First-principles data

Calculations on TiFeTe4 (#10) (-1% (100) biaxial strain) with rVV10 yield a volume of 26.2 Å³ per atom.
With PBE, we obtain for Co2NiSn2S2 (#12) (-0.75% (001) biaxial strain) a volume of 16.0 Å³ per atom.
With r2SCAN, we obtain for MnGa4 (#229) (+1.2% (001) biaxial strain) a volume of 17.6 Å³ per atom.
Calculations on RbLuSeTe (Pmm2) with PBE yield a volume of 44.8 Å³ per atom.
Calculations on Ba2SnTiO6 (P4/mmm) (+1.6% biaxial strain in the (001) plane) with r2SCAN yield a volume of 13.7 Å³ per atom.
With PBEsol, we obtain for CdHgSe2 (#31) a volume of 28.6 Å³ per atom.
With MACE-MPA-0 (machine-learned potential), we obtain for CaHfCd4Sb4 (#10) (remark: doubtful: it relaxed to a cell whose proportions differ from the given one's by over 8%) a volume of 27.7 Å³ per atom.
Calculations on MnFeAl2Sn2 (#115) (-2.4% (001) biaxial strain) with AM05 yield a volume of 16.0 Å³ per atom.
Calculations on GeC (#8) with PET-OMat-S (machine-learned potential) yield a volume of 12.4 Å³ per atom.
Calculations on ZrTi3O8 (P-4m2) with PET-MAD-S 1.6 (machine-learned potential) yield a volume of 12.1 Å³ per atom.
Calculations on Ga3P2Sb (#156) with PBEsol yield a volume of 22.7 Å³ per atom.
With LDA, we obtain for Co2TiAl4 (#8) a volume of 12.8 Å³ per atom.
Calculations on Si7C (#215) (+1.6% (111) biaxial strain) with GFN1-xTB (tight binding) yield a volume of 19.3 Å³ per atom.
Calculations on In4Se3S (P3m1) (+1% biaxial strain in the (0001) plane) with PBE+D3(BJ) yield a volume of 28.6 Å³ per atom.
With r2SCAN, we obtain for L10 FePd (P4/mmm) (at 1.5 GPa) a volume of 13.6 Å³ per atom.
With PBE+U, we obtain for SrCuNiF6 (P-31c) a volume of 14.4 Å³ per atom.